Computed values

| Formula | System | Method | Remark | Stable charge state across the Al0.25Ga0.75N band gap [e] |
|---|---|---|---|---|
| a Ga dangling bond (backed by three N) with added O near the interface of Si3N4 on the polar faces of Al0.25Ga0.75N | 0.6 Å into the Al0.25Ga0.75N from interface 1, the metal face, (0001), of Al0.25Ga0.75N against Si3N4 | DFT-r2SCAN | one site in one model; shallow levels aren't counted; a lower structure may be missing; the passivant also bonds to other atoms | -1 |